DFT results

A neutral Ge vacancy in SnGeSi2O8 in P2/m (48-atom cell, from the pure elements) was studied in r2SCAN+rVV10, where its formation energy equals 12.36 eV. Within PET-OMAD-S (machine-learned potential), a neutral Mo vacancy (10-fold site) in Mo3Si4 in I4/mmm (35-atom cell, Si-rich) is found to have a formation energy of 2.73 eV. Within r2SCAN+SOC, a neutral In-on-Ti antisite in TiPdIn in P63/mmc (36-atom cell, from the pure elements) (remark: doubtful: it includes the strain energy of another functional's geometry) is found to have a formation energy of 0.82 eV. A neutral tantalum vacancy in orthorhombic TaRuP in Pnma, No. 62 (24-atom cell, μ$_{i}$ = μ$_{i}$(pure element)) was studied in MACE-MPA-0 (machine-learned potential), where its formation energy equals 2.02 eV. A neutral cobalt antisite on the zirconium site in trigonal Zr$_{3}$Ti$_{3}$CoSe$_{2}$ in P31m, No. 157 (27-atom cell, μ$_{i}$ = μ$_{i}$(pure element)) was studied in r²SCAN, where its formation energy equals 2.45 eV. Within GGA-PBEsol, a neutral gallium antisite on the rhodium site (site 1 of 2) in tetragonal MnRh$_{2}$Ga$_{4}$ in P4/mmm, No. 123 (28-atom cell, μ$_{i}$ = μ$_{i}$(pure element)) (remark: doubtful: the cells may be in different spin or electronic states, so their differences needn't come from the stated change) is found to have a formation energy of 1.93 eV. Within PET-OMAD-S (machine-learned potential), neutral interstitial nitrogen in tetragonal La$_{2}$Pt$_{4}$GeSi$_{3}$ in P-4m2, No. 115 (30-atom cell, μ$_{i}$ = μ$_{i}$(pure element)) is found to have a formation energy of 0.13 eV. Within vdW-DF-cx, a neutral germanium vacancy in hexagonal Fe$_{6}$BGe$_{2}$ in P-62m, No. 189 (27-atom cell, μ$_{i}$ = μ$_{i}$(pure element)) (remark: doubtful: it includes the strain energy of another functional's geometry) is found to have a formation energy of 2.17 eV. Within LDA, a neutral titanium interstitial in rhombohedral ScTi$_{2}$VO$_{6}$ in R3, No. 146 (40-atom cell, μ$_{i}$ = μ$_{i}$(pure element)) (remark: doubtful: it includes the strain energy of another functional's geometry) is found to have a formation energy of -0.30 eV. A neutral Zn-on-Al antisite in BaPdZnAl in R3m (32-atom cell, from the pure elements) was studied in optB88-vdW (remark: doubtful: it includes the strain energy of another functional's geometry), where its formation energy equals 0.28 eV. A neutral In vacancy in Sr3RhIn3Sn2 in P31m (27-atom cell, from the pure elements) was studied in rev-vdW-DF2 (remark: doubtful: it includes the strain energy of another functional's geometry), where its formation energy equals 1.47 eV. Within r2SCAN+SOC, neutral interstitial boron in orthorhombic WMo$_{2}$Ru$_{5}$ in Fmm2, No. 42 (32-atom cell, μ$_{i}$ = μ$_{i}$(pure element)) (remark: doubtful: it includes the strain energy of another functional's geometry) is found to have a formation energy of 0.10 eV.